r2SCAN meta-GGA predicts that In5Sn (space group C2/m) has an electrons per atom (filled shells, Sn 5p) of 2.4 and a band centre from the Fermi level (filled shells, Sn 5p) of -2.85 eV.
r2SCAN meta-GGA gives Mn3P4 (space group C2/m) an electrons per atom (filled shells, Mn 3d) of 5.8, a band centre from the Fermi level (filled shells, Mn 3d) of -2.75 eV, an electrons per atom (filled shells, P 3p) of 3.6 and a band centre from the Fermi level (filled shells, P 3p) of -4.09 eV.
r2SCAN+rVV10 gives SnGe2Br6 (space group P-3m1) an electrons per atom (filled shells, Br 4p) of 5.3 and a band centre from the valence band top (filled shells, Br 4p) of -2.49 eV.
r2SCAN+U gives PbCuNiF6 (space group C2/c) an electrons per atom (filled shells, Ni 3d) of 8.1, a band centre from the valence band top (filled shells, Ni 3d) of -2.01 eV, an electrons per atom (filled shells, F 2p) of 5.7 and a band centre from the valence band top (filled shells, F 2p) of -3.38 eV.
r2SCAN+rVV10 gives Y3Ag3SnSe8 (space group R-3m) an electrons per atom (filled shells, Ag 4d) of 9.9, a band centre from the Fermi level (filled shells, Ag 4d) of -3.11 eV, an electrons per atom (filled shells, Y 4d) of 1.7, an electrons per atom (filled shells, Sn 5s) of 1.3, a band centre from the Fermi level (filled shells, Sn 5s) of -7.76 eV and an electrons per atom (filled shells, Sn 5p) of 2.0.
r2SCAN meta-GGA predicts that Sr2Al3Ge (space group Pmm2) has an electrons per atom (filled shells, Al 3p) of 2.6, a band centre from the Fermi level (filled shells, Al 3p) of -2.21 eV, an electrons per atom (filled shells, Ge 4s) of 1.3, a band centre from the Fermi level (filled shells, Ge 4s) of -9.00 eV, an electrons per atom (filled shells, Ge 4p) of 3.5 and a band centre from the Fermi level (filled shells, Ge 4p) of -2.62 eV.
r2SCAN+rVV10 gives C16H12N2O6Zn (space group P-1) an electrons per atom (filled shells, N 2p) of 3.6, a band centre from the valence band top (filled shells, N 2p) of -4.43 eV, an electrons per atom (filled shells, H 1s) of 0.6, a band centre from the valence band top (filled shells, H 1s) of -6.00 eV, an electrons per atom (filled shells, Zn 3d) of 10 and a band centre from the valence band top (filled shells, Zn 3d) of -4.10 eV.
r2SCAN+rVV10 gives MnTi4Te8 (space group C2/m) an electrons per atom (filled shells, Mn 3d) of 5.5, a band centre from the Fermi level (filled shells, Mn 3d) of -3.50 eV, an electrons per atom (filled shells, Ti 3d) of 2.8, a band centre from the Fermi level (filled shells, Ti 3d) of -2.28 eV, an electrons per atom (filled shells, Te 5s) of 1.8 and a band centre from the Fermi level (filled shells, Te 5s) of -11.47 eV.